Simulation summary

We ran DFT-PBEsol on a N substitutional on C (N_C) in Hf2PbC in P63/mmc, hexagonal (1 out of 8) and found that its density of states N(E) averaged over approximately EF ± 0.4 eV is 0.390 states/eV per atom.
When Ba3InGaSn2 in Imm2, orthorhombic is calculated with MS0, the density of states N(E) averaged over approximately EF ± 0.4 eV is 0.394 states/eV per atom.
We ran r2SCAN+rVV10 on a Mn substitutional on Si (Mn_Si) (site 2 of 3) in Nb5Si3 in Fmmm, orthorhombic (1 out of 12) and found that its density of states N(E) averaged over approximately EF ± 0.4 eV is 0.398 states/eV per atom, its spin polarisation of the electronic states near the Fermi level is -8.19 %, its total spin moment ms of the cell is 3.85 μ_B and its largest atomic spin magnetic moment is 3.225 μ_B.
We ran DFT (LDA) on Pt substituting for Pd in ScPdP in P31m (1 in 9) (remark: doubtful: the average over energy may be far from the value at the Fermi level itself, and can even change the other way) and found that its density of states N(E) averaged over approximately EF ± 0.4 eV is 0.273 states/eV per atom.
We ran DFT-r2SCAN on SrCa2YPd in P4/mmm, tetragonal and found that its density of states N(E) averaged over approximately EF ± 0.4 eV is 0.855 states/eV per atom.
We ran r2SCAN+D3(BJ) on ScPt7 in Fm-3m, cubic and found that its density of states N(E) averaged over approximately EF ± 0.4 eV is 0.886 states/eV per atom.
We ran DFT-PBEsol on neutral interstitial Pt (Pt_i) in MgSc2Pt2 in P4/mbm, tetragonal (30-atom supercell) and found that its density of states N(E) averaged over approximately EF ± 0.4 eV is 0.642 states/eV per atom.
We ran DFT-r2SCAN on a neutral Ge antisite on the Zn site (Ge_Zn) (site 3 of 3) in Ir6Zn5Ge in Cmmm, orthorhombic (36-atom supercell) and found that its density of states N(E) averaged over approximately EF ± 0.4 eV is 0.299 states/eV per atom.
When CaCu2Bi2O4Se2 in I4/mmm, tetragonal is calculated with rVV10, the density of states N(E) averaged over approximately EF ± 0.4 eV is 0.603 states/eV per atom.
When Ti2WCu4Al in P21/m, monoclinic is calculated with rev-vdW-DF2, the density of states N(E) averaged over approximately EF ± 0.4 eV is 0.678 states/eV per atom.
When a Hf substitutional on Ta (Hf_Ta) (3-fold site) in Ta3InB2 in P63/mmc, hexagonal (1 out of 18) is calculated with DFT-r2SCAN, the density of states N(E) averaged over approximately EF ± 0.4 eV is 0.273 states/eV per atom.
When ScCu2O4 in C2/c, monoclinic is calculated with DFT (LDA) (remark: doubtful: the cells may differ in a second way, such as a distortion that only some of them made, so their differences needn't come from the stated change), the density of states N(E) averaged over approximately EF ± 0.4 eV is 0.501 states/eV per atom.